Simulation summary

the reaction MoO(OH)Br2* → MoOBr2* + OH* on Mo/Si-terminated tetragonal MoSi2(110) by rev-vdW-DF2 → Mo-O separation at the saddle point for the dissociating bond 2.59 angstrom, absolute value of the transition-state imaginary frequency, frozen slab 121 cm⁻¹, net Bader charge of the adsorbate at the transition state -2.31 e, zero-point energy contribution to the forward activation barrier 0.00 eV
reaction MoO<sub>2</sub>(acac)2* → MoO(acac)2* + O* on Mo(110) precovered with 24.0 B per nm², 1.75 nm² cell, acac: acetylacetonate by rev-vdW-DF2 (remark: the barrier may be too high, as the path starts above the reactants' lowest state; the search may have missed a lower arrangement of the layer) → Mo-O separation at the saddle point for the dissociating bond 2.70 angstrom, absolute value of the transition-state imaginary frequency, frozen slab 16 cm⁻¹, net Bader charge of the adsorbate at the transition state -1.32 e, zero-point energy contribution to the forward activation barrier 0.00 eV